According to r2SCAN, Mg3Al4Mo(HPO4)4(PO4)4·8H2O (space group P1) has a formation energy of -2.04 eV atom⁻¹.
According to r2SCAN, Zr36N (space group P-3m1) (no spin) has a formation energy of -0.10 eV atom⁻¹.
According to PBEsol, SrZrO3 (space group Pnma) has a formation energy of -3.38 eV atom⁻¹. In experiments on it, the formation enthalpy is -1767.3 kJ/mol (298 K).
At the r2SCAN+rVV10 level, Cd4SiSe6 (space group Cc) shows a formation energy of -0.68 eV atom⁻¹.
At the rev-vdW-DF2 level, Ge3Te4 (space group R-3m, no. 166) shows a formation energy of -0.05 eV atom⁻¹.
According to HSE06, KFeSiO4 (space group P31c, no. 159) has a formation energy of -2.35 eV atom⁻¹.
According to r2SCAN+U, ErCrF6 (space group P312, no. 149) has a formation energy of -3.75 eV atom⁻¹.
At the HSE06 level, BaS3 (barium trisulfide) (space group P-42_1m, no. 113) shows a formation energy of -1.19 eV atom⁻¹.
According to r2SCAN, Cu16MnFe8Si7Se32 (space group C2, no. 5) has a formation energy of -0.38 eV atom⁻¹.
According to r2SCAN, zinc-blende GaSb (space group F-43m) has a formation energy of -0.23 eV atom⁻¹. Measurements on it find a formation enthalpy of -41.8 kJ/mol (298 K).
At the r2SCAN level, RaSr3Ti4O12 (space group P4/mmm) shows a formation energy of -3.40 eV atom⁻¹.
According to r2SCAN+rVV10, CoIn24Si11S36 (space group P1, no. 1) has a formation energy of -0.56 eV atom⁻¹.
At the r2SCAN+rVV10 level, Be3As2 (beryllium arsenide) (space group Ia-3, no. 206) (spin-restricted) shows a formation energy of -0.14 eV atom⁻¹.
According to r2SCAN, WRu7 (space group Fm-3m, no. 225) has a formation energy of 0.07 eV atom⁻¹.
At the r2SCAN level, Ni2TiO4 (space group Cmmm) shows a formation energy of -2.01 eV atom⁻¹.
According to r2SCAN, PaVO5 (space group Pbcm, no. 57) has a formation energy of -3.19 eV atom⁻¹.
According to r2SCAN+rVV10, Ni2PtSn4 (space group R-3m) has a formation energy of -0.33 eV atom⁻¹.
According to r2SCAN+rVV10, 3R-Nb2CS2 has a formation energy of -1.05 eV atom⁻¹.
According to r2SCAN+rVV10, Sc5Ge2Se2 (space group Cmce) has a formation energy of -1.30 eV atom⁻¹.
At the r2SCAN+rVV10 level, ScTiO (space group P4/nmm, no. 129) shows a formation energy of -2.16 eV atom⁻¹.
At the r2SCAN level, Ba3Zn2Al (space group C2/c, no. 15) shows a formation energy of -0.20 eV atom⁻¹.
At the r2SCAN level, Dy3Mn2Co7 (space group R-3m) shows a formation energy of -0.15 eV atom⁻¹.
At the r2SCAN level, Ga2MoO6 (space group P42/mnm) shows a formation energy of -2.01 eV atom⁻¹.
According to r2SCAN+rVV10, InAsTe3 (space group R3m, no. 160) has a formation energy of -0.18 eV atom⁻¹.